First-principles data

Calculations on a neutral Zn-on-Co antisite in YCo2Zn10 (space group C2/m) (26-atom cell) with DFT (PBEsol) (remark: doubtful: it relaxed to a cell whose proportions differ from the given one's by over 8%) yield an electronic DOS in a window of about ±0.4 eV centered on the Fermi energy of 0.466 states/eV per atom, a degree of spin polarisation around EF of -14.93 %, a total magnetic moment per cell of 2.714 μ_B and a largest on-site spin moment of 1.176 μ_B. With HSE06 hybrid DFT, we obtain for TaIrCoAl (space group P4mm) an electronic DOS in a window of about ±0.4 eV centered on the Fermi energy of 0.436 states/eV per atom. Calculations on a substitutional Pt impurity at the Pd site (next to 6 Au and 6 Pd) in Pd5Au6 (space group C2/m) (1 out of 15) with HSE12 yield an electronic DOS in a window of about ±0.4 eV centered on the Fermi energy of 0.335 states/eV per atom. With HSE12s, we obtain for a neutral Zn interstitial in Ca2Pt4ZnSn3 (space group P-4m2) (supercell size: 30 atoms) an electronic DOS in a window of about ±0.4 eV centered on the Fermi energy of 0.374 states/eV per atom. With SOGGA11, we obtain for a neutral vacant Zn site in La2MnZnN (space group P4/mmm) (supercell size: 30 atoms) an electronic DOS in a window of about ±0.4 eV centered on the Fermi energy of 0.804 states/eV per atom, a total magnetic moment per cell of 0.000 μ_B and a largest on-site spin moment of 2.638 μ_B. With r2SCAN meta-GGA, we obtain for a substitutional Nb impurity at the Ti site in TiCo2Ga (space group Fm-3m) (1 out of 8) an electronic DOS in a window of about ±0.4 eV centered on the Fermi energy of 0.397 states/eV per atom, a degree of spin polarisation around EF of 61.27 %, a total magnetic moment per cell of 9.096 μ_B and a largest on-site spin moment of 0.863 μ_B. Calculations on a substitutional Zr impurity at the Hf site (site 3 of 4) in Hf4TaNb3N8 (space group Pm) (1 out of 8) with DFT (PBEsol) yield an electronic DOS in a window of about ±0.4 eV centered on the Fermi energy of 0.277 states/eV per atom. With HSE06 hybrid DFT, we obtain for La2AgIn3 (space group P3m1) an electronic DOS in a window of about ±0.4 eV centered on the Fermi energy of 0.239 states/eV per atom. Calculations on neutral Sc on the Zr site in ScZr2InN (space group P4/mmm) (supercell size: 30 atoms) with OFR2 yield an electronic DOS in a window of about ±0.4 eV centered on the Fermi energy of 0.633 states/eV per atom. With optB86b-vdW, we obtain for Sr2Cu (space group I4/mcm) an electronic DOS in a window of about ±0.4 eV centered on the Fermi energy of 0.829 states/eV per atom. Calculations on HfRh6Si4 (space group P-6m2) with DFT (PBEsol) yield an electronic DOS in a window of about ±0.4 eV centered on the Fermi energy of 0.404 states/eV per atom. With WC, we obtain for Sc3CuZn3Si2 (space group P31m) an electronic DOS in a window of about ±0.4 eV centered on the Fermi energy of 0.325 states/eV per atom.